Within MACE-MPA-0+D3(BJ) (machine-learned potential), Sr$_{\mathrm{K}}$ in potassium lanthanum oxide (KLaO$_{2}$) in P6$_{3}$/mmc, hexagonal (1 of 8 replaced) is found to have a substitution energy of -1.29 eV. Within SCAN+rVV10, Pb$_{\mathrm{Ga}}$ (next to 4 Sb) in Al1 As1 Ga3 Sb3 in Pmm2, orthorhombic (1 of 12 replaced) (remark: doubtful: it includes the strain energy of another functional's geometry) is found to have a substitution energy of 1.29 eV. Within DFT-PBEsol, the (110) surface plane of Fe-Co-Pt compound Fe$_{5}$Co$_{3}$Pt$_{2}$ in P4/mmm, tetragonal (7.7 Å slab) (remark: doubtful) is found to have a spin polarisation near the Fermi level of -47.35 %. hafnium tantalum silicide (HfTa$_{2}$Si$_{2}$) in P4/mbm, tetragonal was studied in vdW-DF-C09, where its density of states within about 0.4 eV of the Fermi level equals 0.295 states/eV per atom.